First-principles data

crystal; system; method; remark; result
amorphous SiO2 with 4.1 OH per 100 Å² of surface; "reaction O-H* + HfCp(NMe2)3 → O-Hf(C5H5)(NMe2)2* + HNMe2 (HfCp(NMe2)3 = (cyclopentadienyl)tris(dimethylamido)hafnium) at a full inhibitor layer of trimethoxy(propyl)silane (bound by Si(nPr)(OMe)3 + H* → SiC5H13O2* + CH4O; 2.8 per nm²), less one molecule per cell,, 1.45 nm² surface unit cell"; HSE06-D3(BJ)//r2SCAN+rVV10; "not checked against measurements; from a constrained structure, not a true saddle; one patch of a glass that a learned potential made; the slab has a lower form; the top may be a constrained point on the way into the layer"; "transition-state energy (relative to the separated reactants) 0.22 eV; shift of the transition-state energy by the inhibitor (inhibited less uninhibited surface, each at its best site) 1.88 eV"
amorphous Si3N4 with 4.3 NH2 and 4.3 NH per 100 Å² of surface; reaction MoOF4 → MoOF3* + F* (opening one of the surface's Si-N bonds), 1.16 nm² surface unit cell; HSE06-D3(BJ)//r2SCAN+rVV10; "r2SCAN+rVV10 missed its lab check on barriers; its edge-sharing tetrahedra may be unusually reactive; one patch of a glass that a learned potential made; the slab has a lower form"; transition-state energy (relative to the separated reactants) -0.83 eV